Computed values

When monoclinic Pd1 Rb1 Se1 (C2/m, monoclinic) is calculated with HSE06, the computed band gap is 0.00 eV.